Calculated properties

1. RaH2 (space group P63/mmc): HSE06 calculated E_g (direct) 3.89 eV, calculated E_g (with SOC) 2.79 eV, calculated minimum direct band gap with spin-orbit coupling 3.59 eV
2. TlPb2BrCl4 (space group C2/m): r²SCAN+rVV10 calculated E_g (direct) 3.19 eV, calculated E_g (with SOC) 2.57 eV
3. Rb8Bi2Se (space group Immm): HSE06 calculated E_g (direct) 0.66 eV, calculated E_g (with SOC) 0.22 eV, calculated minimum direct band gap with spin-orbit coupling 0.33 eV
4. PTe2O7 (space group Pca2_1): r2SCAN calculated E_g (direct) 0.57 eV, calculated E_g (with SOC) 0.42 eV